DFT results

formula & symmetry & case & method & remark & ΔE$_B$(O 1s) relative to the same site in the perfect lattice [eV] & O 1s binding energy minus its site-averaged value in the defect-free lattice [eV] \\
\hline
ZnGaInO$_4$ & P2/m, monoclinic & vacancy–Zn complex (VO–ZnGa), Ga and Zn ordered in rows, charge -1, on the O site with 2 Ga at 1.88 to 2.15 Å and 2 Zn at 1.97 Å, atom: O with 1 Ga at 1.86 Å and 3 Zn at 1.95 to 2.20 Å, 2.1 Å from the defect & HSE06 ΔSCF on r2SCAN geometries & such values missed their lab check & -0.98 & -0.71 \\